DFT results

free-standing 2H-WSe2 monolayer with an adsorbed Bi atom by r2SCAN+rVV10 (remark: not checked against measurements) → binding energy of the free neutral atom to the sheet (positive if bound) 0.29 eV